hexagonal GaN (P6$_3$mc), primary Ga recoil, wurtzite structure, bonded to 4 N, 192-atom cell at 0 K, kicked along [-0.73 1 -0.27 -0.28], 43° from pointing at a bonded neighbour, on a line that passes 1.0 Å from the N atom 3.6 Å ahead, one trajectory after a recoil of 61.6 eV by r2SCAN molecular dynamics -> PKA kinetic energy at t = 58.05 fs 1.31 eV, PKA kinetic energy at t = 85.77 fs 0.80 eV
C-doped GaAlAs$_2$ (P-4m2, 1.4×10²¹ cm⁻³, 12.5% of Ga sites substituted), ordered alloy, periodic array of neutral dopants, at the undoped r2SCAN lattice, no spin-orbit coupling by HSE06 on r2SCAN geometries (remark: not checked against measurements; unreliable, as the coarse k-mesh may polarize the carriers falsely; its carriers are neither clearly free nor bound) -> minority-spin VBM minus majority-spin VBM 0.015 eV
the reaction SiH2I2* → SiHI2* + H* on Co/Si-terminated CoSi(100) precovered with 1.9 (EtCp) per nm², 1.56 nm² cell by optB88-vdW//rev-vdW-DF2 (remark: not checked against measurements; it may split as it lands) -> reaction energy for separately adsorbed reactants and products -0.07 eV
alpha-quartz SiO2 (P3221), As on Si's site next to Ga on Si's site, charge -1, spin 1/2, about C1 symmetry, nucleus: Si with 4 O at 1.60 to 1.63 Å, 2.96 Å from the atom with the most spin by r2SCAN on HSE06 geometries (remark: this charge is never the stable one; the isotropic part lacks core polarization) -> ²⁹Si Fermi contact term 12.9 MHz, anisotropic part b of the silicon-29 hyperfine interaction (where A∥ = a + 2b) -0.56 MHz
a-In–Ga–Zn–O with cation ratio In:Ga:Zn = 1:1:4, Zn atom (bonded to 3 O and 1 H; to 4 O without the defect; 1.81 Å from the defect) at an O vacancy holding one H (charge +1; as H on metal; the missing O was bonded to 1 Ga and 2 Zn; nearest metals Ga at 1.8 Å, Zn at 2.1 Å, Zn at 2.8 Å, Zn at 3.2 Å and Zn at 3.3 Å) by LAK on r2SCAN geometries (remark: such values missed their lab check; a learned potential made the glass) -> ⁶⁷Zn C_Q 18.7 MHz
rutile SnO2 (P42/mnm), Ga on Sn's site next to In on Sn's site, charge -1, spin 1/2, about Cs symmetry, nucleus: Sn with 6 O at 2.01 to 2.16 Å, 2.16 Å from the atom with the most spin by DD-PBE0 on HSE06 geometries -> Voronoi spin population of the atom -0.006 electrons
a-In–Ga–Zn–O with cation ratio In:Ga:Zn = 10:1:1, Zn atom (bonded to 4 O; 2.74 Å from the defect) at an O vacancy holding one H (charge -1; as H on metal; the missing O was bonded to 4 In; nearest metals In at 1.7 Å, In at 1.9 Å, In at 2.6 Å, In at 2.6 Å and In at 4.0 Å) by HSE06 on r2SCAN geometries (remark: such values missed their lab check; a learned potential made the glass; it may ionize in a larger cell; metals trap two of the electrons, and in HSE06 such forms are almost never as stable as charge +1) -> ⁶⁷Zn C_Q -16.8 MHz
cubic Mo$_3$Si (Pm$\bar{3}$n), C at a vacancy trap on the Si sublattice, C next to 6 Mo by r2SCAN -> minimum C-Mo distance 2.13 Å, distance from C to the nearest ideal Si lattice site (vacant) 0.70 Å